conversion of adsorbed H$_{2}$O to adsorbed OH plus adsorbed hydrogen on Ru(0001) covered beforehand by 1.3 COD per nm², 1.59 nm² cell, cod: 1,5-cyclooctadiene by r²SCAN+rVV10//rev-vdW-DF2 (remark: the same calculation in rev-vdW-DF2 missed its lab check on clean surfaces' barriers; the clean surface's cell may differ in width) -> energy of the transition state less that on the clean surface, both relative to the gas -0.04 eV